Q: What does r2SCAN meta-GGA give for a Zn atom (bonded to 4 O at 1.94 to 2.01 Å) (the higher in coupling of 2 such) in amorphous In-Zn-O with In:Zn = 1:5 (undefected host, quenched structure no. 6) (remark: such values missed their lab check; a learned potential made the glass; the sign means little, as η is near 1)?
A: The ⁶⁷Zn quadrupole coupling constant (C_Q) is 18.9 MHz and the ηQ is 0.95.

Q: What does HSE06 on r²SCAN geometries give for a Zn atom (bonded to 5 O; 2.29 Å from the defect) at an O vacancy holding one H (charge -1; as H on metal; the missing O was bonded to 1 In and 2 Ga; nearest metals Ga at 1.7 Å, Ga at 1.8 Å, In at 2.4 Å, Zn at 2.8 Å and Zn at 3.2 Å) in amorphous InGaZnO4 (remark: such values missed their lab check; a learned potential made the glass; metals trap two of the electrons, and in HSE06 such forms are almost never as stable as charge +1)?
A: The ⁶⁷Zn quadrupole coupling constant (C_Q) is -19.3 MHz.

Q: What does r2SCAN meta-GGA give for a Zn atom (bonded to 4 O at 1.94 to 2.27 Å) in amorphous In-Zn-O with In:Zn = 1:2 (undefected host, quenched structure no. 3) (remark: such values missed their lab check; a learned potential made the glass)?
A: The ⁶⁷Zn quadrupole coupling constant (C_Q) is 34.6 MHz and the ηQ is 0.22.

Task: estimate the r2SCAN meta-GGA result for a Zn atom (bonded to 4 O; 3.61 Å from the defect) at an O vacancy holding one H (charge +1; as H on metal; the missing O was bonded to 1 Ga and 3 Zn; nearest metals Zn at 1.6 Å, Ga at 2.3 Å, Zn at 2.5 Å, Ga at 3.0 Å and Zn at 3.2 Å) in a-InGaZnO (In:Ga:Zn = 1:3:6) (remark: such values missed their lab check; a learned potential made the glass; the sign means little, as η is near 1).
Answer: ⁶⁷Zn quadrupole coupling constant (C_Q) 14.8 MHz and ηQ 0.93

Q: What does HSE06 on r²SCAN geometries give for a Zn atom (bonded to 5 O at 1.85 to 2.32 Å) in amorphous Ga-Zn-O with Ga:Zn = 1:5 (undefected host, quenched structure no. 3) (remark: such values missed their lab check; a learned potential made the glass)?
A: The ⁶⁷Zn quadrupole coupling constant (C_Q) is -34.1 MHz.

Q: What does LAK on r²SCAN geometries give for a Zn atom (bonded to 4 O; 3.41 Å from the defect) at an O vacancy holding one H (charge -1; as H on metal; the missing O was bonded to 2 Ga and 2 Zn; nearest metals Ga at 1.6 Å, Ga at 2.1 Å, Zn at 2.4 Å, Zn at 3.3 Å and Zn at 3.4 Å) in amorphous Ga-Zn-O with Ga:Zn = 2:1 (remark: such values missed their lab check; a learned potential made the glass; metals trap two of the electrons; includes a lasting rearrangement of the glass)?
A: The ⁶⁷Zn quadrupole coupling constant (C_Q) is 18.8 MHz.

Q: What does LAK on r²SCAN geometries give for a Zn atom (bonded to 4 O; 3.42 Å from the defect) at an O vacancy holding two H (charge 0; as two H on metals; the missing O was bonded to 1 Ga and 2 Zn; nearest metals Ga at 1.8 Å, Zn at 2.0 Å, Zn at 2.1 Å, Zn at 2.8 Å and Zn at 3.7 Å) in amorphous Ga-Zn-O with Ga:Zn = 1:1 (remark: such values missed their lab check; a learned potential made the glass)?
A: The ⁶⁷Zn quadrupole coupling constant (C_Q) is -12.4 MHz.

Q: What does HSE06 on r²SCAN geometries give for a Zn atom (bonded to 5 O; 3.64 Å from the defect) at interstitial H (charge +1; as a hydroxyl; nearest metals In at 2.5 Å, Zn at 2.6 Å, In at 2.6 Å, Zn at 2.7 Å and Zn at 2.8 Å) in a-InGaZnO (In:Ga:Zn = 2:1:3) (remark: such values missed their lab check; a learned potential made the glass; the sign means little, as η is near 1)?
A: The ⁶⁷Zn quadrupole coupling constant (C_Q) is -14.9 MHz.

Q: What does HSE06 on r²SCAN geometries give for a Zn atom (bonded to 4 O at 1.84 to 2.14 Å) in amorphous Ga-Zn-O with Ga:Zn = 1:2 (undefected host, quenched structure no. 7) (remark: such values missed their lab check; a learned potential made the glass; the sign means little, as η is near 1)?
A: The ⁶⁷Zn quadrupole coupling constant (C_Q) is 27.1 MHz.

Task: estimate the r2SCAN meta-GGA result for a Zn atom (bonded to 4 O at 1.92 to 2.04 Å) (the higher in coupling of 2 such) in amorphous In-Zn-O with In:Zn = 1:3 (undefected host, quenched structure no. 7) (remark: such values missed their lab check; a learned potential made the glass).
Answer: ⁶⁷Zn quadrupole coupling constant (C_Q) -18.4 MHz and ηQ 0.82

Task: estimate the r2SCAN meta-GGA result for a Zn atom (bonded to 5 O at 1.97 to 2.46 Å) in a-InGaZnO (In:Ga:Zn = 2:1:2) (undefected host, quenched structure no. 7) (remark: such values missed their lab check; a learned potential made the glass).
Answer: ⁶⁷Zn quadrupole coupling constant (C_Q) -19.2 MHz and ηQ 0.41

Q: What does LAK on r²SCAN geometries give for a Zn atom (bonded to 4 O; 3.70 Å from the defect) at an O vacancy (charge 0; the missing O was bonded to 2 Ga and 2 Zn; nearest metals Ga at 1.5 Å, Ga at 1.6 Å, Zn at 2.5 Å, Zn at 2.8 Å and Zn at 3.3 Å) in a-InGaZnO (In:Ga:Zn = 1:1:4) (remark: such values missed their lab check; a learned potential made the glass; includes a lasting rearrangement of the glass)?
A: The ⁶⁷Zn quadrupole coupling constant (C_Q) is 14.9 MHz.